DFT results

With OFR2, we obtain for CaMnF₆ [P312, no. 149] a maximum local spin moment of 2.682 μ_B and an energy per atom referenced to the R3̄ structure of 4.92 meV atom⁻¹.
Calculations on Mn₂Ti₃AlS₈ [R3̄m, no. 166] with HISS yield a maximum local spin moment of 4.489 μ_B.
Calculations on Hf₃VS₈ [R3̄m, no. 166] with HSE06+D3(BJ) (remark: doubtful) yield a maximum local spin moment of 1.391 μ_B.
With LDA+U, we obtain for MnC₁₈N₅H₁₆O₄ [P1̄, no. 2] a maximum local spin moment of 3.714 μ_B.
With r2SCAN, we obtain for H₈Fe₃P₂O₁₂ [P2₁/c, no. 14] a maximum local spin moment of 3.546 μ_B. Experimentally, it has an ordered moment of 4.6 μB (for Fe, neutron diffraction).
With HSE06+D3(BJ), we obtain for CuSnO₂ [C2/m, no. 12] ((010) plane strained biaxially by -1.5%) a maximum local spin moment of 0.707 μ_B.
With HSE06, we obtain for Sr₂RuZnO₆ [I4/m, no. 87] a maximum local spin moment of 1.165 μ_B.
Calculations on Ru₆CoNi₃ [P4mm, no. 99] ((001) plane strained biaxially by -1.2%) with PBEsol (remark: doubtful) yield a maximum local spin moment of 0.732 μ_B.